Simulation summary

r²SCAN with semicore states gives a Zn atom (bonded to 4 O at 1.93 to 2.06 Å) in amorphous indium zinc oxide with an atomic In:Zn ratio of 1:1 (non-defective cell, melt-quench realization 2) (remark: such values missed their lab check; a learned potential made the glass) an electric quadrupole interaction constant C_Q(⁶⁷Zn) of 17.0 MHz. r²SCAN gives a Zn atom (neighbours O at 1.94, 2.04 and 2.10 Å; H at 1.66 Å; nearest metal Ga at 3.00 Å; 1.59 Å from the defect) at an O vacancy holding one H (charge -1; as H on metal; the missing O was bonded to 2 In and 2 Zn; nearest metals Zn at 1.6 Å, Zn at 2.2 Å, In at 2.3 Å, In at 2.6 Å and Zn at 3.1 Å) in InGaZnO4 in the amorphous state (remark: such values missed their lab check; a learned potential made the glass; it may ionize in a larger cell; metals trap two of the electrons, and in HSE06 such forms are almost never as stable as charge +1; includes a lasting rearrangement of the glass) an electric quadrupole interaction constant C_Q(⁶⁷Zn) of -16.6 MHz and an asymmetry η_Q of the quadrupole coupling tensor of 0.42.